Q: What does r2SCAN+rVV10 give for CH5B9Br5Cs (P4/nmm)?
A: The elastic stiffness C11 is 17.1 GPa, the elastic stiffness C12 is 9.2 GPa, the elastic stiffness C13 is 10.3 GPa, the elastic stiffness C33 is 15.8 GPa, the elastic stiffness C44 is 8.4 GPa and the elastic stiffness C66 is 8.3 GPa.